Computed values

r2SCAN with HSE06 band edges gives V3Pd on Ge(001) (remark: this method failed its lab check) an electron barrier of 0.56 eV and a hole barrier of 0.10 eV.
r2SCAN+rVV10 with HSE06 band edges gives Cmcm VB(111) on Pmc21 AlInN2(110) [wurtzite (10-10)] (remark: this method failed a lab check: a barrier's change between two metals on one substrate) an electron barrier of 0.10 eV and a hole barrier of 2.41 eV.
r2SCAN with HSE06 band edges predicts that the Si (111)/ScRh3 interface (remark: this method failed its lab check) has an electron barrier of 0.52 eV and a hole barrier of 0.60 eV.
r2SCAN+rVV10 with HSE06 band edges gives YAlO3 (100) with a Nb (110) overlayer an electron barrier of 2.53 eV.
r2SCAN+rVV10 with HSE06 band edges gives Fm-3m HfN(100) on I-42d CuPN2(101) (remark: this method failed a lab check: a barrier's change between two metals on one substrate) an electron barrier of 1.81 eV and a hole barrier of 1.48 eV.
r2SCAN with HSE06 band edges gives the AlGaN2 (000-1)/Ir2Si interface (remark: this method failed its lab check) an electron barrier of 1.62 eV and a hole barrier of 2.57 eV.
r2SCAN with HSE06 band edges predicts that TiAl on AlAs(001) (remark: this method failed a lab check: a barrier's change between two contacts on one III–V crystal; this method failed a lab check: a barrier's change between two nitrides or other such compounds on Si or Ge) has an electron barrier of 0.57 eV and a hole barrier of 1.42 eV.
r2SCAN+rVV10 with HSE06 band edges gives Pnma Pd3B(001) on P-4m2 CdZnTe2(100) [zincblende (110)] (remark: this method failed a lab check: a barrier's change between two metals on one substrate) an electron barrier of 0.79 eV and a hole barrier of 0.74 eV.
r2SCAN with HSE06 band edges predicts that the AlN (10-10)/V interface (remark: this method failed its lab check) has an electron barrier of 2.34 eV and a hole barrier of 3.27 eV.
r2SCAN+rVV10 with HSE06 band edges gives P63/mmc Hf(10-11) on Pnma BaCu2S2(001) (remark: this method failed a lab check: a barrier's change between two metals on one substrate) an electron barrier of 1.06 eV and a hole barrier of 0.97 eV.
r2SCAN with HSE06 band edges gives the β-Ga2O3 (100)/Pt2Si interface (remark: this method failed its lab check) an electron barrier of 0.45 eV and a hole barrier of 3.74 eV.
r2SCAN with hybrid band edges gives amorphous La0.9B0.1O1.5 on GaN (remark: a learned potential made the glass; this method failed a lab check: barrier for electrons) an electron barrier of 1.573 eV.
r2SCAN with HSE06 band edges gives the Si (111)/CaSi interface, with interfacial Ag (remark: this method failed its lab check) an electron barrier of 0.77 eV and a hole barrier of 0.35 eV.
r2SCAN+rVV10 with HSE06 band edges predicts that an orthorhombic FeB (110)/orthorhombic Ba3P4 (110) stack (remark: this method failed a lab check: a barrier's change between two metals on one substrate) has an electron barrier of 0.72 eV and a hole barrier of 0.35 eV.
r2SCAN+rVV10 with HSE06 band edges gives the HfN (100)–1L WS2 interface (remark: this method failed a lab check: a barrier's change between two contacts, against spectra) an electron barrier of 0.259 eV and a hole barrier of 1.807 eV.
r2SCAN predicts that Sb_Si substitutional impurity at the NiSi2(111)∥Si(111) interface, type-A orientation (1.95×10¹⁴ cm⁻²) (remark: a nearly equal site gives another shift; a lone dopant may differ; an idealized interface; this method failed its lab check) has an electron barrier of 0.27 eV and a hole barrier of 0.51 eV.